harmonic transition-state theory on RPBE//rev-vdW-DF2 run on the reaction Si2H6* + I* → SiH3SiH2* + HI* on Si-terminated Mo3Si(110) (remark: an adsorbate has partly split) finished: lg(kf/s⁻¹) at 200 °C, site-normalised, unit coverages = -2.2, lg(kf/s⁻¹) at 300 °C, site-normalised, unit coverages = 0.7, lg(kf/s⁻¹) at 400 °C, site-normalised, unit coverages = 2.7, lg(k_rev/s⁻¹) at 300 °C, site-normalised, unit coverages = 5.3
harmonic transition-state theory on RPBE//rev-vdW-DF2 run on SiH₂CH₂CHCH₂* → SiHCH₂CHCH₂* + H* on Ni/Si-terminated NiSi(111) (remark: the barrier may be too low, as DFT didn't follow the whole path) finished: decadic logarithm of the forward rate coefficient in s⁻¹ at 200 °C = 8.4, decadic logarithm of the forward rate coefficient in s⁻¹ at 300 °C = 9.1, decadic logarithm of the forward rate coefficient in s⁻¹ at 400 °C = 9.7
harmonic transition-state theory on RPBE//rev-vdW-DF2 run on Zn(C₂H₅)* + RuOF₄* → Zn(C₂H₅)F* + RuOF₃* on Ru(0001) (remark: a lower minimum lies just before the saddle) finished: lg(kf/s⁻¹) at 200 °C, site-normalised, unit coverages = 12.6, lg(kf/s⁻¹) at 300 °C, site-normalised, unit coverages = 12.7, lg(kf/s⁻¹) at 400 °C, site-normalised, unit coverages = 12.9
harmonic transition-state theory on r2SCAN+rVV10//rev-vdW-DF2 run on decomposition of SiClF₂* into SiClF* and F* over Si/Ti-terminated TiSi₂(131) in the C54 phase (lattice constants ordered a < b < c) (remark: the same calculation in rev-vdW-DF2 missed its lab check on barriers) finished: decadic logarithm of the forward rate coefficient in s⁻¹ at 200 °C = 7.0, decadic logarithm of the forward rate coefficient in s⁻¹ at 300 °C = 8.0, decadic logarithm of the forward rate coefficient in s⁻¹ at 400 °C = 8.6, lg(k_rev/s⁻¹) at 300 °C, site-normalised, unit coverages = 4.0